## a regular Ge-O bond near the interface of GeO2 on Ge(001), 1.4 Å into the amorphous GeO2 from interface 1, total charge 0, reaction: Ge-O + H2 → Ge-H + H-O
r²SCAN+rVV10 + transition-state theory with a kT/h prefactor results
remark: one path at one site in one model; may include a change elsewhere in the stack; not checked against measurements
log10 k$_{f}$ (k$_{f}$ in s⁻¹, ZPE-corrected) at 125 °C: -6.5
log10 k$_{f}$ (k$_{f}$ in s⁻¹, ZPE-corrected) at 400 °C: 1.7
common logarithm of the zero-point-corrected back-reaction rate in s⁻¹ at 125 °C: -6.3
common logarithm of the zero-point-corrected back-reaction rate in s⁻¹ at 400 °C: 1.8